Computed values

At the r²SCAN+D3(BJ) level, tetragonal Ag₂InBS₄ in I4̄ shows a hole mass (harmonic mean over directions) of 0.767 m_e.

According to N12, hexagonal NaLuO₂ in P6₃/mmc has a volume of 13 Å³/atom.

According to GLLB-SC, HfZr2S2Se4 in P3m1 has a mean electron effective mass of 0.57 m_e.

According to PBEsol, hexagonal Re₃N in P6̄m2 has a volume of 12 Å³/atom.

At the HSE06 level, triclinic K₄NiSb₂S₈ in P1̄ shows a theoretical smallest direct gap of 2.817 eV.

At the r2SCAN level, tetragonal AgInS₂ (under +1.5% shear between [100] and [001]) shows an energy relative to the unstrained cell of 0.362 meV/atom and a shear stress of 0.318 GPa.

According to HSE06, orthorhombic Ba₄Zn₄SiGePb₂ in Imm2 has a theoretical band gap of 0.0 eV.

According to LDA, BaMgBiH in P3m1 has a formation energy of -0.7 eV/atom.

According to r2SCAN, tetragonal SrB₂C₂ in I4/mcm has a theoretical band gap of 0.6 eV.

According to PBEsol, Hf3ZrC4 in Pm-3m has a density of 11.35 g/cm³, a mean distance to the nearest neighbour of 2.311 Å, a lattice constant a of 4.621 Å, a mean distance from Zr to its 6 nearest neighbours of 2.311 Å and a mean distance from Hf to its 6 nearest neighbours of 2.311 Å.

According to PBEsol, Ca2Ag3La in P4/mmm has a volume of 25 Å³/atom.

According to HISS, Ba3In2As3P in C2 has a volume of 32 Å³/atom.